Calculated properties

crystal  symmetry  case  theory  remark  result
Bi6S2Te7  C2/m  -  evGW0@r2SCAN  -  calculated band gap 0.74 eV
Be2 Mg3 Se2 Te3  #160  -2% isotropic strain within the (0001) plane  SCAN+rVV10  -  mean electron effective mass 0.24 m_e
Ag1 Mg1 Sc2  #63  -  hybrid DFT (HSE06)  -  calculated band gap 0.00 eV
C₂₄H₁₆  #4  -  rVV10  -  mean electron effective mass 3.57 m_e
Al1 Ga2 P3  #8  Cm ordering, 39% unlike pairs  DFT (r2SCAN)  -  calculated band gap 1.89 eV
Y3O2  R-3m  -  MACE-MPA-0 (machine-learned potential)  -  lowest optical phonon at the zone centre (negative if imaginary) 81.72 cm⁻¹
Ca5 Mn1 Se6  #12  -  hybrid DFT (HSE06)  -  calculated band gap 2.87 eV
As1 Cl5 La2 Na2  #139  -  r2SCAN+rVV10  doubtful: it includes the strain energy of another functional's geometry  formation energy -2.12 eV/atom
Cu3 Ga2 Pd3  #47  -  PET-OMat-S (machine-learned potential)  -  lowest optical phonon at the zone centre (negative if imaginary) 90.07 cm⁻¹
Ag1 In2 Li1 Se4  #40  -  SevenNet-0 (machine-learned potential)  -  formation energy -0.62 eV/atom
Ir2CoNiAl4  P4mm  -  DFT (PBEsol)  -  transverse speed of sound in a polycrystal 3.245 km/s; elastic Debye temperature 464.3 K
Rh1 V7  #139  -  rMS-RPBEl  -  formation energy -0.22 eV/atom